First-principles data

| Compound | System | Method | Remark | Result |
|---|---|---|---|---|
| porous carbon-doped oxide (SiCOH) with a methyl-to-silicon ratio of 2:3 (Si<sub>27</sub>C<sub>18</sub>O<sub>45</sub>H<sub>54</sub> supercell) | one HF molecule, at one supercell's bottleneck, with a closest H–O contact of 2.27 Å and its centre 2.59 Å from the nearest atom of the empty host | transition-state theory on r²SCAN+rVV10 | not checked against measurements; the glass is a bond-switching model; may hold only below about 10^4 Pa; a lower path may be missing; uncertain by an order of magnitude or more; a real film may be far more permeable | decadic logarithm of the gas permeability coefficient in mol·m⁻¹·s⁻¹·Pa⁻¹ for that cell at infinite dilution and 25 °C -10.0 |
| H-free a-SiO_xC_y with 9 at.% C (cell composition Si<sub>42</sub>C<sub>10</sub>O<sub>64</sub>) | one CO molecule, bottleneck of one simulation cell, ring of 6 Si + 1 C + 5 O, centred 1.78 Å from the closest atom of the pristine glass, closest contact C···O 2.30 Å | transition-state theory on r²SCAN+rVV10 | not checked against measurements; the glass is a bond-switching model; for the intact gas, which may also react with the glass; uncertain by an order of magnitude or more; a real film may be far more permeable | decadic logarithm of the gas permeability coefficient in mol·m⁻¹·s⁻¹·Pa⁻¹ for that cell at infinite dilution and 25 °C -59.4; decadic logarithm of the gas permeability coefficient in mol·m⁻¹·s⁻¹·Pa⁻¹ for that cell at infinite dilution and 200 °C -43.4; decadic logarithm of the gas permeability coefficient in mol·m⁻¹·s⁻¹·Pa⁻¹ for that cell at infinite dilution and 400 °C -35.3; decadic logarithm of the gas permeability coefficient in mol·m⁻¹·s⁻¹·Pa⁻¹ for that cell at infinite dilution and 900 °C -26.9 |
| SiO<sub>2</sub> in a low-density amorphous state | one CO molecule, at the limiting constriction of one model cell, a ring with 10 Si and 10 O, centered 2.86 Å from the closest atom of the gas-free glass, tightest contact O–O at 2.92 Å | transition-state theory on r²SCAN+rVV10 | not checked against measurements; the glass is a bond-switching model; uncertain by an order of magnitude or more; a real film may be far more permeable | decadic logarithm of the gas permeability coefficient in mol·m⁻¹·s⁻¹·Pa⁻¹ for that cell at infinite dilution and 25 °C -12.1; decadic logarithm of the gas permeability coefficient in mol·m⁻¹·s⁻¹·Pa⁻¹ for that cell at infinite dilution and 200 °C -12.8; decadic logarithm of the gas permeability coefficient in mol·m⁻¹·s⁻¹·Pa⁻¹ for that cell at infinite dilution and 400 °C -13.1; decadic logarithm of the gas permeability coefficient in mol·m⁻¹·s⁻¹·Pa⁻¹ for that cell at infinite dilution and 900 °C -13.3 |